crystal	symmetry	method	result
AgCoS2	P6_3/mmc	r²SCAN	mean Bader charge (Ag) 0.31 e; mean Bader charge (Co) 0.82 e; mean Bader charge (S) -0.56 e
Fr2GeOS2	C2/m	r2SCAN+rVV10	electrons per atom (filled shells, S 3p) 4.9; band centre from the valence band top (filled shells, S 3p) -1.02 eV
Pb2NiNpO8	Cmmm	r2SCAN+U	electrons per atom (filled shells, Np 6d) 1.6; band centre from the valence band top (filled shells, Np 6d) -3.50 eV; electrons per atom (filled shells, Np 5f) 3.5; band centre from the valence band top (filled shells, Np 5f) -1.56 eV; electrons per atom (filled shells, O 2p) 4.8; band centre from the valence band top (filled shells, O 2p) -2.31 eV
YSiO2N	Cmcm	r2SCAN shifted to the HSE06 gap	refractive index at 589 nm (along a) 1.85; refractive index at 589 nm (along b) 1.85; refractive index at 589 nm (along c) 1.94